First-principles data

| Compound | Symmetry | Case | Method | Remark | Defect formation energy [eV] |
|---|---|---|---|---|---|
| monoclinic HfO2 | No. 14 | neutral O vacancy (3-fold site), supercell size: 24 atoms, chemical potential limit: O-rich | SevenNet-l3i5 (machine-learned potential) | - | 6.99 |
| V2FePd | P4/mmm | neutral Fe vacancy, 32-atom cell, from the pure elements | PW91 | doubtful: it includes the strain energy of another functional's geometry | 2.12 |
| TaMoCo6 | P4/mmm | neutral Co vacancy (next to 8 Co and 4 Mo), 32-atom cell, from the pure elements | r²SCAN+rVV10 | doubtful: it includes the strain energy of another functional's geometry | 2.40 |
| ordered CoGe0.25Si0.75 | No. 146 | neutral Co-on-Ge antisite, supercell size: 32 atoms, reference: pure elements | DFT-PBE | - | 1.02 |
| Al3InSb4 | P-43m | neutral O interstitial, 32-atom cell, from the pure elements | DFT (r2SCAN) | doubtful: it includes the strain energy of another functional's geometry | -2.13 |
| h-MgO | No. 194 | neutral O vacancy, supercell size: 32 atoms, chemical potential limit: Mg-rich | PBE+D3(BJ) | doubtful: it includes the strain energy of another functional's geometry | 1.02 |
| ScNi2 intermetallic | No. 227 | neutral Sc-on-Ni antisite, supercell size: 24 atoms, chemical potential limit: Ni-rich | DFT-PBEsol | - | 3.05 |
| Hf3TaSe7Te | No. 156 | neutral Se vacancy (site 1 of 7), supercell size: 36 atoms, reference: pure elements | PBE+D3(BJ) | - | 3.69 |
| InGa2Bi3 intermetallic | No. 156 | neutral interstitial Li, supercell size: 24 atoms, reference: pure elements | revPBE | doubtful: it includes the strain energy of another functional's geometry | -0.38 |
| ordered Ga0.8Al0.2As | No. 160 | neutral As vacancy (site 4 of 5), supercell size: 30 atoms, reference: pure elements | DFT-PBE | - | 3.09 |
| SnPtS2Te2 | Cm | neutral Pt vacancy, 24-atom cell, from the pure elements | revTPSS | doubtful: it includes the strain energy of another functional's geometry | 1.63 |
| ZnGa2O4 spinel | - | neutral Zn vacancy, supercell size: 28 atoms, reference: pure elements | SCAN | doubtful: it includes the strain energy of another functional's geometry | 6.79 |
| yttrium lutetium oxide (Y3LuO6) | No. 146 | neutral interstitial F, supercell size: 30 atoms, reference: pure elements | DFT-PBE | - | -0.75 |
| monoclinic WO3 | P21/c | neutral W vacancy (site 1 of 2), 32-atom cell, O-rich | DFT (LDA) | doubtful: it includes the strain energy of another functional's geometry | 2.77 |
| BiSbTe3 | - | neutral Te-on-Bi antisite in a sheet, 20-atom cell, from the pure elements | DFT-PBE | - | 1.17 |
| NaCuAs | P63/mmc | neutral As vacancy, 24-atom cell, from the pure elements | SevenNet-0 (machine-learned potential) | doubtful: the cell, or its vacuum, may be too small for this result | 1.41 |
| HfZrS3Te | - | neutral Te-on-S antisite (site 2 of 3) in a sheet, 36-atom cell, from the pure elements | DFT (r2SCAN) | - | 1.24 |
| yttrium nickel silicide (YNi2Si2) | No. 139 | neutral Y vacancy, supercell size: 25 atoms, reference: pure elements | MACE-MPA-0 (machine-learned potential) | - | 4.42 |
| barium scandium tantalum oxide (Ba2ScTaO6) | No. 123 | neutral O vacancy (next to 2 Sc), supercell size: 30 atoms, reference: pure elements | DFT (r2SCAN) | - | 5.90 |
| tetragonal WSi2 | I4/mmm | neutral B interstitial, 27-atom cell, W-rich | PET-OMat-S (machine-learned potential) | - | 2.53 |
| barium titanium niobium oxide (Ba2TiNbO6) | No. 123 | neutral Ti-on-Ba antisite, supercell size: 30 atoms, reference: pure elements | DFT-PBEsol | - | 4.01 |
| CsKH2F4 | I422 | neutral K-on-Cs antisite, under -1.5% of biaxial strain in the (001) plane, 32-atom cell, from the pure elements | PBE+D3 | doubtful: it includes the strain energy of another functional's geometry | -0.51 |
| Mg3Cd3S4Se2 | Cm | neutral Cd-on-Mg antisite (next to 5 S and 1 Se), 36-atom cell, from the pure elements | MACE-MPA-0 (machine-learned potential) | - | 1.71 |
| magnesium scandium boride (MgScB4) | No. 47 | neutral Mg vacancy, supercell size: 24 atoms, reference: pure elements | DFT-PBEsol | - | 2.95 |
| ordered Hf0.25Zr0.75N | No. 2 | neutral N vacancy (next to 1 Hf and 5 Zr), supercell size: 32 atoms, reference: pure elements | MACE-MPA-0 (machine-learned potential) | - | 3.05 |
| ordered AlP0.75As0.25 | No. 115 | neutral P vacancy (site 2 of 2), biaxially strained by +1.5% in the (001) plane, supercell of 32 atoms, pure-element chemical potentials | DFT-PBEsol | doubtful: it includes the strain energy of another functional's geometry | 4.19 |
| Y2Sc2Si3 | P-6m2 | neutral Si interstitial, 28-atom cell, from the pure elements | DFT (LDA) | doubtful: it includes the strain energy of another functional's geometry | -1.02 |
| ordered Zr0.5Ti0.5N | No. 166 | neutral Ti-on-Zr antisite, supercell size: 28 atoms, reference: pure elements | PET-OMat-S (machine-learned potential) | - | 0.08 |
| TaWS2Se2 | No. 156 | neutral W vacancy, supercell size: 24 atoms, reference: pure elements | rev-vdW-DF2 | - | 5.00 |
| CdPbSSe | No. 160 | neutral S vacancy, supercell size: 28 atoms, reference: pure elements | AM05 | - | 2.23 |
| PtSeTe | No. 156 | neutral Pt vacancy, supercell size: 27 atoms, reference: pure elements | PET-OMAD-S (machine-learned potential) | - | 1.77 |
| silver oxide (Ag2O3) | No. 43 | neutral Ag vacancy, supercell size: 30 atoms, chemical potential limit: Ag-rich | PET-OMat-S (machine-learned potential) | - | 3.57 |